Simulation summary

formula  space group  case  theory  remark  result
aqueous SiH2(OH)-GeH3 + NH2O⁻ reaction (Si–Ge cleavage, SiGe cluster model)  -  microsolvated by 3 extra waters, 1 mol/L etchant, associative route  r²SCAN-D4/SMD//B3LYP-D4  this method missed its lab check; the change with temperature is unreliable; ωB97M-V's barriers for Ge and SiGe are far above those from measured etch rates  log10 of the Eyring rate per bond in s⁻¹ (80 °C, 1 mol/L of etchant) 8.1
surface reaction cyclo[C(CH3)(SiCl3)CHCHCHCH]* → (MeCp)* + SiCl3* on the Sc/Si-terminated ScSi(010) slab, axes labelled so that c < a < b  -  -  r²SCAN+rVV10//rev-vdW-DF2  the same calculation in rev-vdW-DF2 missed its lab check; the path may rise further; the barrier may be far too high, as the path may not begin at the reactant's lowest pose; only an estimate, as no saddle converged  activation barrier from the adsorbed reactant 0.29 eV; energy of the transition state relative to the gas-phase reactant -1.24 eV
clean 2×1-reconstructed Si0.75Ge0.25(001) surface  -  band of the rock of AsH2 bonded to Si (one mode per cell) at the reacting site after the step AsH3(g) → AsH2* + H* (at the two atoms of one dimer (bare Si and bare Si)), slab model with a cell area of 2.4 nm²  rev-vdW-DF2  not checked against measurements; the product may have lower forms  infrared intensity (per cell, field normal to the surface) 1.8 km/mol
H at an interstitial site in amorphous In-Ti oxide (In:Ti = 5:1 at. ratio)  -  number of atoms: 155, sample index: 6, Fermi level: CBM, reference: ½H2  HSE06  a learned potential made the glass; the activation energy is too high, to judge by measurements on In-Ga-Zn oxides  lowest formation energy plus long-range migration barrier (charge +1) 0.21 eV
tungsten(IV) sulfide (WS2)  #194  2H structure, (0001)[2-1-10] shear strain applied, other strain components free to relax  r²SCAN+rVV10  -  volume change (at 8.8% shear strain) 1.4 %; volume change (at 10.5% shear strain) 1.7 %
fluorinated m-HfO2(001) with 7.6 bridging F/nm²  -  C atom (bonded to 3 H and C; C-C 1.53 Å) of intact adsorbed ZnEt2, surface coverage 0.95 nm⁻²  r²SCAN ΔSCF on r²SCAN+rVV10 geometries  its lab check passed, but had no case like this; one of several forms of this termination; the surface is metastable, as it has a lower form  core-level C 1s binding energy (from the vacuum level of the adsorbate-free surface, calibrated to one measured line) 290.09 eV
SiH2Cl2 on Si-terminated CoSi2(111) with 3.4 acac nm⁻² preadsorbed  -  1.49 nm² cell, acac: acetylacetonate  r²SCAN+rVV10//rev-vdW-DF2  the same calculation in rev-vdW-DF2 missed its lab check on clean surfaces; the surface itself rearranges; the layer rearranges into a lower form than its reference; an adsorbed state may be short-lived; the layer has a lower arrangement that the search missed; the clean surface's cell may differ in width  change in adsorption energy from the clean surface (positive if weaker) 0.12 eV
amorphous SiO2 (4.1 OH/nm²)  -  etch step (*O)SiF3 + HF(g) → *OH + SiF4(g) (HF breaking the last Si-O back bond; once the site has reacted with 2 HF), site with one Si atom initially bonded to three F (1.56, 1.57, 1.57 Å) and one O (1.60 Å), 1.45 nm² surface cell  r²SCAN+rVV10  not checked against measurements; one patch of a glass that a learned potential made; one site of one small amorphous model; the surface is metastable, as it has a lower form  adsorption energy before reaction (negative if bound) -0.65 eV